Computed values

When a surface Zr atom (bonded to 6 O; 0.9 Å below the adsorbate-free surface's top heavy atom) beside reacted acetylacetone (enol) (split into C5H7O2 (on Zr) and H (on O)) on bare monoclinic-phase ZrO2 (001) substrate (adsorbed at a surface density of 0.93 × 10¹⁴ per cm²) is calculated with r2SCAN+rVV10 (remark: the surface is metastable, as it has a lower form; other products may be lower), the smallest bonded Zr–O distance is 2.05 Å and the d_max(Zr–O) is 2.25 Å.